First-principles data

[harmonic transition-state theory on optB88-vdW//rev-vdW-DF2] reaction Al(CH3CH(CH2)CH3)3Cl* + ScCp2* → Sc(CH3CH(CH2)CH3)Cp2* + Al(CH3CH(CH2)CH3)2Cl* on Al/Sc-terminated Al3Sc(111) (remark: the same calculation in rev-vdW-DF2 missed its lab check on barriers; a pose with a barely broken bond is lower): lg(k_rev/s⁻¹) at 300 °C, site-normalised, unit coverages = -0.3
[PBEsol] wurtzite AlN with Si on 8.33% of the cation sites and C on 8.33% of the anion sites, stress-free, one quasi-random Al44Si4C4N44 cell, single domain (remark: not checked against measurements): second-order elastic constant C11 = 381 GPa, second-order elastic constant C12 = 135 GPa, second-order elastic constant C13 = 105 GPa, second-order elastic constant C33 = 352 GPa, second-order elastic constant C44 = 112 GPa
[HSE06] Si2N2O (Cmc21), substitutional P impurity at the Si site paired with the H interstitial (P_{Si}–H_{i}), charge -1, spin 1/2, about C1 symmetry, nucleus: Si with 1 O at 1.64 Å and 3 N at 1.70 to 1.72 Å, 2.73 Å from the atom with the most spin (remark: this charge is never the stable one): N↑ − N↓ in the atom's Voronoi cell = 0.008 electrons, s-orbital spin population in the atom's PAW sphere = 0.002 electrons, net p-electron spin within the atom's projector augmented-wave sphere = 0.003 electrons, d-projected spin magnetization within the atom's PAW sphere = 0.001 electrons
[r²SCAN+rVV10//rev-vdW-DF2] BH adlayer on the Ir(211) surface, 1.09 nm² cell: E_form per adsorbate (mean, 20.1 nm⁻², reference states BH3(g), H2(g)) = -1.85 eV, E_form per adsorbate (mean, 21.0 nm⁻², reference states BH3(g), H2(g)) = -1.77 eV, E_form per adsorbate (mean, 21.9 nm⁻², reference states BH3(g), H2(g)) = -1.71 eV, E_form per adsorbate (mean, 23.8 nm⁻², reference states BH3(g), H2(g)) = -1.57 eV
[DD-RSH-CAM] ZB InP, Fe interstitial (Fe_{i}): r_min(Fe–P), charge state q = +2 = 2.50 Å, r_min(Fe–P), charge state q = +1 = 2.45 Å
[r²SCAN+rVV10] amorphous SiO2 with 4.1 OH per nm², reaction O-H* + SiPh(OMe)3 → O-SiPh(OMe)2* + MeOH (first ligand exchange), 1.45 nm² cell (remark: one patch of a glass that a learned potential made): zero-point correction to Ea from the adsorbed state = -0.08 eV, zero-point correction to ETS, with the separated reactants as the zero of energy = -0.06 eV, zero-point energy correction to the adsorption energy before reaction = 0.02 eV, ZPE contribution to the overall reaction energy, with reactants and products both at infinite separation = -0.03 eV
[TASK on r²SCAN geometries] zirconium-doped R3m InGaZnO4 with a dopant concentration of 1.4×10²¹ cm⁻³ (11.1% of the gallium sites), crystal with Ga and Zn in separate layers, periodic array of neutral dopants, at the undoped r2SCAN lattice, no spin-orbit coupling (remark: not checked against measurements): number of delocalised electrons contributed per dopant = 1
[r²SCAN+rVV10] a-SiBCN containing 8 at.% H (Si28B24N54C8H10 cell), reaction B-N + HF → B-F + H-N of one molecule with one B-N bond, at one 1.46 Å bond picked as typical, with the attacked B bonded to 3 N, and the leaving N to 1 B and 2 Si at angles of 81° and 83° to the bond, at the transition state (remark: the glass is a bond-switching model; the highest of 2 saddles; a higher saddle may lie on the way): q_Bader(attacked B) = 2.23 e, atoms-in-molecules (AIM) net charge of the leaving nitrogen = -2.25 e, Bader charge of the fluorine from the molecule = -0.80 e, QTAIM charge of the transferred H atom = 0.65 e
[TASK on r²SCAN geometries] F-43m InP containing 3.1×10²⁰ cm⁻³ of Ge_P defects (1.56% of P sites), periodic array of neutral dopants, at the undoped r2SCAN+rVV10 lattice, no spin-orbit coupling (remark: not checked against measurements; its carriers are neither clearly free nor bound): doping-induced conduction band edge shift (aligned at the host cores) = 0.031 eV, spectral weight retained by the conduction band edge = 99 %, Ge share of the CB edge = 0.5 %
[B2GP-PLYP-D3(BJ)//ωB97X-D3(BJ)] gaseous InMe(nPr), name: methyl(propyl)indium (remark: not checked against measurements): vertical ionization potential = 6.59 eV, adiabatic IP = 5.62 eV, EA_vert = 0.79 eV, adiabatic electron affinity (AEA) = 1.23 eV, VDE of the anion = 1.46 eV
[PBE0-D4//rev-vdW-DF2] solid C3H9NOSi (SMILES CC(C)=NO[SiH3]), molecular crystal, space group P21/c, 4 formula units per primitive cell (remark: the same calculation in rev-vdW-DF2 missed its lab check on differences between like compounds; melting and decomposition are ignored): log10 vapour pressure (Pa) at -75 °C = 1.0, log10 vapour pressure (Pa) at -25 °C = 4.0, log10 vapour pressure (Pa) at 25 °C = 5.9, T_sub(P_vap = 1 Torr) = 214 K
[PBE0-D3(BJ)/SMD//B3LYP-D4] the aqueous cleavage of the Ga-As bond of Ga(OH)2(H2O)-AsH2 (a cluster model of GaAs) by acid hydrolysis with H3O⁺, 2 further explicit waters, etchant at 1 mol/L, hydrolysis (remark: this method missed its lab check; the metal has fewer neighbors than in many solids, so may react far more easily than its film; the metal may hold too few waters; ωB97M-V's barriers on metals are below measured ones): effective activation Gibbs energy at 25 °C (maximum rise above the lowest preceding minimum, reactants included) = 62.4 kJ mol⁻¹, log10(k_Eyring/s⁻¹) per bond at 25 °C with 1 mol/L etchant = 1.9
[r2SCAN] amorphous mixed oxide of indium, gallium and zinc in the atomic proportions 3:1:2, In atom (bonded to 6 O; 3.29 Å from the defect) at an O vacancy (charge 0; the missing O was bonded to 2 In and 1 Ga; nearest metals In at 1.7 Å, In at 1.9 Å, Ga at 2.3 Å, In at 3.3 Å and In at 3.7 Å) (remark: such values missed their lab check, which had only other elements; a learned potential made the glass; it may ionize in a larger cell): ¹¹⁵In NQCC (C_Q) = -117 MHz, EFG asymmetry parameter η = 0.44
[r²SCAN+rVV10] wurtzite GaN(0001) film sandwiched between two W(110) electrodes under short-circuit boundary conditions, 8 cation planes thick, bcc W strained to fit the film, single domain (remark: not checked against measurements): bulk-averaged out-of-plane polar cation–anion offset Δz_bulk = 0.64 Å
[r2SCAN] CuAu-I ordered InGaAs2 (P-4m2), vacancy of In, net spin 2 μB at charge -1 and 1 μB at charge -2 (remark: one charge would lose its carrier to a band; such values missed their lab check): effective phonon energy ħΩ in charge state -1, along the -1/-2 configuration coordinate = 10 meV, relaxation energy in charge state -2, from the equilibrium geometry of charge state -1 = 0.09 eV, S (q = -2, from the q = -1 geometry) = 7.0, effective phonon energy ħΩ in charge state -2, along the -1/-2 configuration coordinate = 11 meV
[rev-vdW-DF2] reaction AlH3(N(CH3)3)* → AlH3* + N(CH3)3* on Ru(0001) precovered with 13.8 Al per nm², 1.02 nm² cell (remark: this method missed its lab check on clean surfaces' barriers; the surface itself rearranges; no saddle, as the path falls straight to the products; the top lies below the separated reactants or products): E_max of the proposed path vs. gas-phase reactant = -0.99 eV
[transition-state theory on r²SCAN+rVV10] bare Cu(111), reaction Hf(NEtMe)4 → Hf(NEtMe)3* + NEtMe* (Hf(NEtMe)4 = tetrakis(ethylmethylamido)hafnium) at a full inhibitor layer of 3-hexyne (bound by hexyne → C6H9* + ½ H2; 2.7 per nm²), less one molecule per cell,, 1.48 nm² cell, gas at 10 Pa (remark: not checked against measurements; the inhibitors move aside, over an unknown barrier; with estimated vibrations): log10(ν / s⁻¹) of the reaction out of the adsorbed state at 250 °C = 10.9, common logarithm of the forward reaction rate coefficient (per second, from the adsorbed state) at 250 °C = -9.7
[r²SCAN ΔSCF] amorphous Ga2O3 (a-Ga2O3), Ga atom (neighbours O at 1.92, 1.97, 1.97, 2.00, 2.01 and 2.12 Å; nearest metal Ga at 2.89 Å; 3.63 Å from the defect) at interstitial H (charge +1; as a hydroxyl; nearest metals Ga at 2.4 Å, Ga at 2.5 Å, Ga at 2.8 Å, Ga at 3.3 Å and Ga at 3.3 Å) (remark: not checked against measurements; a learned potential made the glass; includes a lasting rearrangement of the glass; without the cell's charged background, about 0.2 eV higher per unit of positive charge): ΔBE(Ga 2p) relative to the Ga mean in the defect-free film = -0.46 eV
[r2SCAN] TaN (P-6m2), Co solute, rich limits set by the pure elements or spontaneous vacancies, ignoring other compounds (remark: this method missed its lab check): equilibrium Ea for Ta-vacancy-assisted diffusion from the ground-state site, Ta-rich = 5.98 eV, N-rich equilibrium activation enthalpy of diffusion via V_Ta, with its most stable site as the zero of energy = 3.33 eV
[r²SCAN+rVV10] organosilicate glass (SiCOH) with 25% of its bridges as Si-CH2-Si (Si32C16O48H32 model), one HCl molecule, at one cell's bottleneck, in a ring of 10 Si, 3 C and 7 O atoms, centred 1.3 Å from the nearest atom of the undisturbed glass, closest contact H to O 1.71 Å, at the transition state (remark: the glass is a bond-switching model; the top is approximate, as no saddle converged): highest harmonic eigenfrequency of the guest with the glass immobilised = 2490 cm-1, harmonic vibrational frequency of the guest's 2nd highest mode with the glass atoms frozen = 670 cm-1, rigid-host harmonic frequency ω of guest mode 3 (in descending order of frequency) = 520 cm-1, 4th largest harmonic wavenumber of the guest species with the host immobilized = 230 cm-1, 5th largest harmonic wavenumber of the guest species with the host immobilized = 130 cm-1
[PBE0-D3(BJ)] the gas-phase reaction SbEt3 + NH3 → SbEt2(NH2) + C2H6 (remark: not checked against measurements): ΔH_rxn at 298 K = -13.4 kJ mol⁻¹, entropy change of the reaction at 298 K and 1 bar = 17 J/(mol K)
[a mean-field microkinetic model on RPBE//rev-vdW-DF2 (worse than guessing on published processes)] thermal ALD of CoAl on Al/Co-terminated CoAl(110) from CoCp2, then Al(N(CH3)2)3, then H2, doses: 10 Pa for 2 s then 100 Pa for 10 s then 100 Pa for 10 s, with 5 s purges (remark: this model missed its lab check; the model has no sink for the precursor's carbon, so any that stays limits growth; no growth of CoAl; that may be false, as this functional puts deposition too far uphill; not yet steady): net number of Al atoms deposited per unit area per cycle at 400 °C = 0.19 atoms/nm², net number of Co atoms deposited per unit area per cycle at 400 °C = 0.030 atoms/nm²
[PBEsol on r²SCAN+rVV10 geometries] perovskite CaHfO3, (001) film at +2% biaxial strain, space group P21/m, pseudocubic axes a ≤ b (remark: not checked against measurements): average BEC of Ca along a = 2.47 e, bb component of the Born effective charge tensor averaged over Ca sites = 2.38 e, average Born effective charge of Ca along the c axis = 2.44 e, average BEC of Hf along a = 5.58 e, bb component of the Born effective charge tensor averaged over Hf sites = 5.53 e, average Born effective charge of Hf along the c axis = 5.68 e
[ωB97M-V/C-PCM//B3LYP-D4] OH⁻-induced P–F cleavage of the [PH(O)2-F]⁻ anion in water, 3 further explicit waters, etchant at 1 mol/L, direct path with no adduct (remark: this method missed its lab check; continuum solvation is poor at so high a charge): effective activation Gibbs energy at 25 °C (maximum rise above the lowest preceding minimum, reactants included) = 87.4 kJ mol⁻¹, log10(k_Eyring/s⁻¹) per bond at 25 °C with 1 mol/L etchant = -2.5
[HSE06 ΔSCF on r²SCAN geometries] amorphous InGaZnO4 (a-InGaZnO4), Ga atom (with a share of the trapped electrons; neighbours O at 1.89, 1.90 and 1.95 Å; nearest metal Zn at 2.50 Å; 1.47 Å from the defect) at an O vacancy (charge 0; the missing O was bonded to 1 Ga and 2 Zn; nearest metals Ga at 1.5 Å, Zn at 1.5 Å, Zn at 2.2 Å, Ga at 3.2 Å and Ga at 3.6 Å) (remark: not checked against measurements; a learned potential made the glass): ΔBE(Ga 2p) relative to the Ga mean in the defect-free film = -0.59 eV
[B3LYP-D4/C-PCM] third transition state in the aqueous oxidation of the Si-Ge bond of Si(GeH3)2(OH)-GeH3 (a cluster model of SiGe) by H2O2, 3 further explicit waters, etchant at 1 mol/L, multistep oxidation; at this point: Ge-O forms, Si-Ge breaks, O-O breaks and 3 H transfers: Si(central)–Ge(leaving) bond length = 2.545 Å, imaginary frequency magnitude = 384 cm-1
[ωB97M-V//ωB97X-D3(BJ)] gas-phase dissociation InH3(NCMe)⁻ (in loosely held pieces) → InH3⁻ + MeCN, NCMe: acetonitrile (remark: not checked against measurements): D(0 K) = 0.46 eV
[rev-vdW-DF2] the reaction Ta(CH3C(CH2)(CH3)N)* → Ta* + CH3C(CH2)(CH3)N* on Si-terminated TaSi2(10-12) (remark: this method puts whole depositions too far uphill): reaction energy at infinite separation of the adsorbed species = 0.36 eV
[PBEsol on r²SCAN geometries] MoC (P-6m2), neutral missing C atom (v_{C}), rich limits set by the pure elements or spontaneous vacancies, ignoring other compounds (remark: not checked against measurements): formation energy in the Mo-rich limit = 1.67 eV, formation energy in the C-rich limit = 2.12 eV
[rev-vdW-DF2//r²SCAN+rVV10] YF3 (bulk) (Pnma), etch reaction YF3(s) + 2 NH3(g) → YF3(NH3)2(g) (remark: only r2SCAN+rVV10 has a lab check's verdict): overall reaction energy per atom removed = 1.84 eV
[r2SCAN] amorphous mixed oxide of indium, gallium and zinc in the atomic proportions 5:1:3, O atom (bonded to 2 In and 2 Zn; 3.55 Å from the defect) at interstitial H (charge -1; as H on metal; nearest metals Zn at 1.7 Å, Zn at 1.8 Å, Zn at 1.9 Å, In at 3.3 Å and In at 3.3 Å) (remark: not checked against measurements; a learned potential made the glass; usually not the lowest form at this charge; without the cell's charged background, about 0.2 eV higher per unit of positive charge; with the core hole its sign may differ): O 1s binding energy shift in the initial-state approximation, relative to the O mean in the pristine film = -0.26 eV, O 1s binding energy shift in the initial-state approximation, relative to the same atom without the defect = -0.10 eV
[transition-state theory with Eckart tunneling on CCSD(T)//ωB97X-D3(BJ)] SiF4 + SiH2Cl2 → SiClF3 + SiH2ClF (gas-phase ligand exchange) (remark: not checked against measurements): common logarithm of the high-pressure limiting rate coefficient in cm³ molecule⁻¹ s⁻¹ at 100 °C = -38.0, common logarithm of the high-pressure limiting rate coefficient in cm³ molecule⁻¹ s⁻¹ at 200 °C = -33.0, common logarithm of the high-pressure limiting rate coefficient in cm³ molecule⁻¹ s⁻¹ at 300 °C = -29.6, common logarithm of the high-pressure limiting rate coefficient in cm³ molecule⁻¹ s⁻¹ at 400 °C = -27.2